Simulation summary

Calculations on reacted SOCl2 (split into OS (on Ti) and 2 × Cl (on Ti)) on TiN(100) (clean surface) (surface concentration Γ = 0.86 nm⁻²) with r2SCAN on r2SCAN+rVV10 geometries (remark: other products may be lower) yield an adsorbate-modified work function of 4.91 eV.

Calculations on an O atom (bonded to 4 In; 3.06 Å from the defect) at interstitial H (charge -1; as a hydroxyl; nearest metals In at 2.4 Å, In at 2.7 Å, In at 2.7 Å, In at 3.3 Å and In at 3.4 Å) in non-crystalline In-Zn oxide of metal composition In:Zn = 2:1 with HSE06 on r2SCAN geometries (remark: such values missed their lab check; a learned potential made the glass; it may ionize in a larger cell; metals trap two of the electrons, and in HSE06 such forms are almost never as stable as charge +1) yield a C_Q(¹⁷O) of 0.70 MHz.

Calculations on the Si(OH)3-NHSi(NH2)3 + H2O reaction in aqueous solution (Si–N cleavage, silicon nitride cluster model) (in neat water with 3 additional explicit waters, associative route) with B3LYP-D4/C-PCM (remark: this method missed its lab check; ωB97M-V's Si-N barriers are far below those from measured etch rates) yield a rise in G at 25 °C evaluated between the same two points as the ωB97M-V barrier of 80.1 kJ mol⁻¹.

Calculations on the band of the bend of OH bonded to Mo (one mode per cell) at the reacting site before the step O-MoCl3(OH)* + H2O → O-MoCl2(OH)2* + HCl (earlier: MoCl5 binds at O-H and loses Cl as HCl, then H2O replaces the grafted group's Cl with OH, releasing HCl) on α-cristobalite SiO2(101) with a single-silanol density of 4.9 nm⁻² (1.6 nm² per periodic cell) with rev-vdW-DF2 (remark: not checked against measurements) yield an infrared intensity per cell for polarization perpendicular to the surface of 0.2 km/mol.

With r2SCAN+rVV10, we obtain for the etch step CH2F2(g) → CH2F (on 1 As) + F (on 1 Ga) (CH2F2 breaking its C-F bond) on uncovered In0.5Ga0.5As (110) crystal face (A_cell = 1.46 nm²) (remark: its k-points omit Γ, so the gap may be too wide; the alloy is an ordered stand-in) a calculated E_gap (thin slab, incl. surface states, before reaction) of 1.64 eV, a calculated electronic band gap of the thin slab in the transition structure, with surface states included of 1.64 eV and a calculated electronic band gap of the product-adsorbed thin slab, with surface states included of 1.63 eV.

With DFT (r2SCAN), we obtain for an O atom (bonded to 2 Ga and 1 Zn at 1.80 to 1.94 Å) in a-In–Ga–Zn–O with cation ratio In:Ga:Zn = 1:2:1 (defect-free, melt-quenched sample 5) (remark: such values missed their lab check; a learned potential made the glass) a C_Q(¹⁷O) of 4.93 MHz and an asymmetry parameter of the nuclear quadrupole interaction of 0.50.

Calculations on I at a vacancy trap on the Si sublattice of RhSi (Pnma, No. 62) (I coordinated by 6 Rh and 4 Si, vacancy formation energy included, I from HI releasing H2, removed Si referenced to elemental Si) with r2SCAN+rVV10 on rescaled r2SCAN geometries (remark: not checked against measurements) yield a dissolution energy neglecting zero-point vibrations of 3.60 eV and an energy of solution corrected for zero-point vibrations using r2SCAN frequencies of 3.63 eV.

With HISS, we obtain for an O vacancy near the interface of amorphous Al2O3 on monolayer WSe2 (4.3 Å into the amorphous Al2O3 from interface 2, at a site bonded to 3 Al, Fermi level at the VBM of monolayer WSe2, against O2 molecules) (remark: one site in one model; includes a wider rearrangement of the stack; the defect moves or rebonds away from this site; not converged with the cell's size; a lower structure may be missing; not checked against measurements) a defect formation energy E_f for q = +2 of 1.82 eV.

Calculations on amorphous-phase Ga2O3 (defect-free, melt-quenched sample 8) with LAK ΔSCF on r2SCAN geometries (remark: such values missed their lab check; a learned potential made the glass) yield a change in the site-averaged binding-energy spacing ΔE_B(O 1s − Ga 2p) on going from crystalline β-Ga2O3 to the sample of -0.10 eV.

With DFT (r2SCAN), we obtain for an O atom (bonded to 2 In and 2 Zn; 3.75 Å from the defect) at interstitial H (charge -1; as a hydroxyl; nearest metals Ga at 2.4 Å, In at 2.5 Å, Ga at 2.5 Å, Zn at 2.6 Å and Zn at 2.6 Å) in a-In–Ga–Zn–O with cation ratio In:Ga:Zn = 5:1:6 (remark: such values missed their lab check; a learned potential made the glass; it may ionize in a larger cell; metals trap two of the electrons, and in HSE06 such forms are almost never as stable as charge +1; includes a lasting rearrangement of the glass) a C_Q(¹⁷O) of 3.67 MHz and an asymmetry parameter of the nuclear quadrupole interaction of 0.22.

With r2SCAN+rVV10, we obtain for an N atom (in C6H19N3OTa; bonded to 2 C and Ta; accepting an H bond from O; one of 2 alike) of the adsorbed product of the step O-Ta(NMe2)4* + H2O → O-Ta(NMe2)3(OH)* + HNMe2 (earlier: Ta(NMe2)5 binds at O-H and loses NMe2 as HNMe2) on surface-hydroxylated m-HfO2(-111) (2.3 OH_t and 2.3 OH_br per nm²) (surface concentration Γ = 0.76 nm⁻²) (remark: the product may have lower forms) a shortest N–C bond length of 1.45 Å, a longest N–C bond of 1.46 Å, a length of the N–Ta bond of 2.04 Å, a H-to-acceptor distance in the hydrogen bond received from oxygen of 2.23 Å and a vertical offset Δz from the highest non-H atom of the pre-adsorption surface of 2.2 Å.

With r2SCAN on r2SCAN+rVV10 geometries, we obtain for the reaction Si-N + HBr → Si-Br + H-N of one molecule with one Si-N bond in vitreous Hf2Si2O5N2 (average of 3 typical bonds) (remark: the same calculation in r2SCAN+rVV10 missed its lab check on reaction energies; a learned potential made the glass; the search is unsure in glasses with a metal; many such bonds gave no path; at some sites the attacked bond doesn't fully break) a product-state energy with the free molecule plus empty glass as the zero of energy (negative = more stable) of 0.94 eV.

With HISS, we obtain for Au on C's site in C (Fd-3m) (net spin 2 μB at charge +1 and 3 μB at charge 0) (remark: the spin is unsure; such values missed their lab check) an E(q = +1, R_eq of q = 0) − E(q = +1, R_eq of q = +1) of 0.19 eV, a Huang–Rhys factor on the q = +1 potential energy surface, starting from the q = 0 structure of 5.5, an effective phonon energy at charge +1, +1/0 configuration coordinate of 35 meV, an E(q = 0, R_eq of q = +1) − E(q = 0, R_eq of q = 0) of 0.18 eV, a Huang–Rhys factor on the q = 0 potential energy surface, starting from the q = +1 structure of 5.4 and an effective phonon energy at charge 0, +1/0 configuration coordinate of 33 meV.

With HSE06 ΔSCF on r2SCAN+rVV10 geometries, we obtain for a surface Zr atom (bonded to 6 O, and to O of the adsorbate; 1.3 Å below the adsorbate-free surface's top heavy atom) beside the adsorbed product of the step O-Hf(NMe2)3* + H2O → O-Hf(NMe2)2(OH)* + HNMe2 (earlier: Hf(NMe2)4 binds at O-H and loses NMe2 as HNMe2) on hydroxylated monoclinic ZrO2 (-111) facet with 4.5 μ-OH groups per nm² (surface concentration Γ = 0.75 nm⁻²) (remark: its lab check passed, but had no case like this; the product may have lower forms; less sure, as electrons probably drifted into a level that the hole pulls down; less sure for a transition metal in a compound) a binding energy offset of the zirconium 3d5/2 photoemission peak from the substrate's own peak of 0.35 eV.

Calculations on a pair made of arsenic on a lattice site and a monovacancy in Ge (at the measured lattice, charge 0, spin 1/2, about Cs symmetry, nucleus: Ge with 4 Ge at 2.44 to 2.48 Å, 2.48 Å from the atom with the most spin, mean of 2 alike) with PBEsol on HSE06 geometries (remark: probably depends on the cell's size; sensitive to the k-mesh) yield a net unpaired spin inside the atomic Voronoi polyhedron of 0.037 electrons.

Calculations on (CH3)3CNH2* → (CH3)3CNH* + H* on Mo(110) precovered with 5.3 Br/nm² (slab cell with a surface area of 1.12 nm²) with optB88-vdW//rev-vdW-DF2 (remark: the same calculation in rev-vdW-DF2 missed its lab check on clean surfaces' barriers; the layer rearranges into a higher form than its reference, and a lower one may exist) yield a forward barrier E_a,fwd, referenced to the adsorbed reactant of 1.14 eV and a transition-state energy relative to that on the clean surface, both referenced to the gas phase of 0.72 eV.

With BEEF-vdW on rev-vdW-DF2 geometries, we obtain for an ordered monolayer of the carboxylic acid C19H38O2 (R-COOH → RCOO* + ½ H2, R = octadecyl) on bare ZrN(100) (4.77 molecules per nm², 1 per cell) (remark: not checked against measurements) a grafting energy per molecule from the vapour onto the ungrafted surface (favourable when negative) of -3.96 eV and a WF of the uncoated surface of 2.71 eV.

With HSE06 on r2SCAN geometries, we obtain for a Ga atom (bonded to 6 O; to 5 O without the defect; 3.49 Å from the defect) at an O vacancy with one H 3.5 Å away (charge -1; as H on metal; the missing O was bonded to 3 In and 1 Zn; the metals nearest to the vacant site are Zn at 1.5 Å, Zn at 1.7 Å, Zn at 1.8 Å, Zn at 2.4 Å and Zn at 3.2 Å) in amorphous InGaZnO4 (remark: such values missed their lab check; a learned potential made the glass; metals trap two of the electrons, and in HSE06 such forms are almost never as stable as charge +1; includes a lasting rearrangement of the glass) a ⁷¹Ga C_Q of 15.0 MHz.

With DFT-PBEsol, we obtain for tetragonal P42/nmc Hf0.5Zr0.5O2 with Ca substituting 6.25% of the cation sites and charge-compensating vacancies on 3.12% of the O sites (in-plane lattice fixed to the polar phase's (001) plane at 0% biaxial strain, most stable orientation of this phase, one Hf15Zr15Ca2O62 special quasirandom structure) (remark: the same calculation in r2SCAN+rVV10 missed its lab check; the tetragonal cell is distorted, and is tetragonal only on average) a total energy relative to the ferroelectric orthorhombic (Pca2_1) film of -4.6 meV per formula unit.

With HSE06-D3(BJ) on r2SCAN+rVV10 geometries, we obtain for one Cl atom on free-standing monolayer 1H-WSe2 with one Se vacancy in the upper face (where it lands from above) a net spin moment of 1 Bohr magnetons, a magnitude of the largest atomic moment opposing the main one, in its PAW sphere of 0.14 Bohr magnetons, a largest magnitude among the atomic moments, PAW sphere of 0.42 Bohr magnetons and a calculated HOMO–LUMO gap at the Γ point in a periodic sheet of 80 atoms of 0.52 eV.

Calculations on a pair made of germanium on a lattice site and the iron interstitial in Si (spin-polarized, total moment 3 μB at charge state +1 and 2 μB at charge state 0) with hybrid DFT (HSE06) (remark: the pair isn't bound at some charges) yield an ε(1+/0) − E_v of 0.78 eV and an E_c − ε(1+/0) of 0.36 eV.

With r2SCAN+rVV10, we obtain for the etch step *Ti + *OH + HF(g) + NH3(g) → *Ti-F + H2O(g) + NH3(g) (HF turning OH into H2O, with NH3 as the proton's relay, with its F going to Ti) on hydroxylated tetragonal SrTiO3(001), SrO termination, with 3.3 and 3.3 nm⁻² of two-Sr-bridging and lattice OH, respectively (1.21 nm² slab cell) (remark: not checked against measurements; a better way to the gas may need less; a higher saddle may lie on the way; the saddle covers only a later part of the step; the surface is metastable, as it has a lower form) a largest cumulative energy rise from any state to a later one on the reaction and desorption pathway of 2.55 eV.

Calculations on the reactant complex of the gas-phase protolysis Co(EtCp)2 + HCOOH → Co(EtCp)(HCOO) + EtCpH (doublet; EtCpH: 1-ethylcyclopentadiene) with PBE0-D3(BJ)//ωB97X-D3(BJ) (remark: not checked against measurements) yield a relative enthalpy at 298 K (vs. separated reactants) of -26.2 kJ mol⁻¹.

With HSE06 ΔSCF on r2SCAN geometries, we obtain for a Ga atom (with a share of the trapped electrons; neighbours O at 1.96, 2.00, 2.03 and 2.22 Å; nearest metal Ga at 2.48 Å; 1.63 Å from the defect) at an O vacancy holding one H (charge -1; as H on metal; the missing O was bonded to 1 In, 2 Ga and 1 Zn; nearest metals Ga at 1.6 Å, Ga at 1.6 Å, Zn at 2.1 Å, In at 2.1 Å and In at 3.7 Å) in a-In–Ga–Zn–O with cation ratio In:Ga:Zn = 2:1:1 (remark: not checked against measurements; a learned potential made the glass; it may ionize in a larger cell; metals trap two of the electrons, and in HSE06 such forms are almost never as stable as charge +1; without the cell's charged background, about 0.2 eV higher per unit of positive charge) an E_B(Ga 2p) − ⟨E_B(Ga 2p, defect-free film)⟩ of -0.18 eV.